1. a-In0.91Mg0.09O1.455: r²SCAN+rVV10 (remark: a learned potential made the glass) harmonic heat capacity (500 K) 0.430 J/(g K), harmonic heat capacity (600 K) 0.442 J/(g K)
2. amorphous W63Zr29N8: r2SCAN (remark: a learned potential made the glass) density 13.606 g/cm³, mean coordination 12.073, mean bond length 2.936 Å, formation energy 0.104 eV/atom